First-principles data

triclinic Mg4SnGeSi2O12 [P1, triclinic]; SevenNet-l3i5 (machine-learned potential) (remark: doubtful: the cell and its end members may not have kept one structure); enthalpy of mixing ΔH_mix from the Cc end members Mg2GeSiO6 and Mg2SnSiO6: 0.238 meV atom⁻¹